Computed values

crystal  system  theory  Hirshfeld charge on the Zr atom [e]  least positive Hirshfeld charge on one methoxo ligand [e]  most positive Hirshfeld charge on one methoxo ligand [e]  Hirshfeld charge on the dimethylamine ligand [e]
gaseous Zr(OMe)4(NHMe2)  name: (dimethylamine)tetramethoxozirconium  ωB97X-D3(BJ)  0.76  -0.26  -0.22  0.23